DFT results

Q: What does r²SCAN+rVV10 give for the reaction O-H* + MoOF4 → O-MoOF3* + HF at a full inhibitor layer of (dimethylamino)trimethylsilane (bound by SiMe3(NMe2) + H* → SiC3H9* + C2H7N; 2.7 per nm²) on amorphous Al2O3 film surface with an areal OH density of 7.2/nm² (1.11 nm² supercell) (remark: not checked against measurements; one patch of a glass that a learned potential made; the slab has a lower form)?
A: The transition-state energy (relative to the separated reactants) is 0.29 eV, the activation barrier (from the adsorbed state) is 1.10 eV, the shift of the transition-state energy by the inhibitor (inhibited less uninhibited surface, each at its best site) is 1.62 eV, the reaction energy (from the separated reactants to the adsorbed products) is -0.19 eV and the reaction energy (from the separated reactants to the separated products) is 0.18 eV.

Q: What does transition-state theory on r²SCAN+rVV10 give for the reaction Ru(tmm)(CO)3 → Ru(tmm)(CO)2* + CO (Ru(tmm)(CO)3 = tricarbonyl(trimethylenemethane)ruthenium) on Cu2O(100) with 5.6 bridging OH per nm² (a model of copper's native oxide) (1.43 nm² cell, gas at 10 Pa) (remark: this method missed its lab check on sticking probabilities; the saddle may be that of another motion)?
A: The Arrhenius activation energy of the reaction from the adsorbed state (250 °C) is 1.16 eV, the log10 of the prefactor of the reaction from the adsorbed state in s⁻¹ (250 °C) is 11.8, the log10 of the rate constant of the reaction from the adsorbed state in s⁻¹ (250 °C) is 0.6, the log10 of the reverse rate constant in s⁻¹ (250 °C) is 6.8 and the log10 of the reaction probability per collision (250 °C) is -10.5.

Task: estimate the HSE06-D3(BJ)//r²SCAN+rVV10 with a ωB97M-V cluster correction result for the reaction PH2* + H* → PH* + H2(g) (elimination from an adsorbed fragment; the group's H leaves with the other site's H, and its P atom bonds to that site) at the two atoms of one dimer (Si-PH2 and Si-H) on otherwise H-terminated Si(001)-(2×1) (2.36 nm² surface cell) (remark: not checked against measurements).
Answer: reaction energy (to the separated products) 1.30 eV, reaction energy (to the adsorbed products, before desorption) 1.21 eV and desorption energy of the gaseous product 0.08 eV

Task: estimate the RPBE//rev-vdW-DF2 result for the elementary step HCN* → CH* + N* at the Co/Si-terminated (100) surface of CoSi.
Answer: activation barrier from the adsorbed reactant 1.60 eV and energy of the transition state relative to the gas-phase reactant 0.93 eV

Task: estimate the PBEsol + Landauer transport result for the O-doped Σ7 (321)[-111] symmetric tilt grain boundary of bcc Mo (interstitial dopant, areal concentration 2.69×10¹⁸ m⁻²) (remark: the same calculation in r2SCAN missed its lab check on pure metals' clean boundaries; may not be converged).
Answer: specific resistance added to the clean boundary's 0.142 fΩ m², specific resistance 0.881 fΩ m², mean electron reflection probability 52.0 % and Landauer conductance per area 0.5905 ×10¹⁵ S/m²

Q: What does scalar-relativistic r²SCAN give for a single gas-phase pair of neutral Ne and Na atoms (most stable electronic state found within the spin-unrestricted approach)?
A: The expectation value of S² (0.35 Å apart) is 3.75, the expectation value of S² (0.4 Å apart) is 3.75, the expectation value of S² (0.45 Å apart) is 3.75, the expectation value of S² (0.5 Å apart) is 3.75, the expectation value of S² (0.6 Å apart) is 0.78 and the expectation value of S² (0.7 Å apart) is 0.78.

Q: What does ωB97X-D3(BJ) give for gaseous Fe(CO)⁺ (quartet, cation of: carbonyliron)?
A: The zero-point energy is 0.201 eV.

Task: estimate the HSE06 ΔSCF on r²SCAN+rVV10 geometries result for a C atom (bonded to 2 H and 2 C; one of 2 alike) of intact adsorbed BuNH2 on dried a-SiO2 slab with a free OH coverage of 1.4 nm⁻² and strained Si exposed at the surface (surface coverage 0.69 nm⁻²) (remark: its lab check passed, but had no case like this; one small patch, and a learned potential made the glass; the surface is metastable, as it has a lower form).
Answer: core-level C 1s binding energy (from the vacuum level of the adsorbate-free surface, calibrated to one measured line) 290.87 eV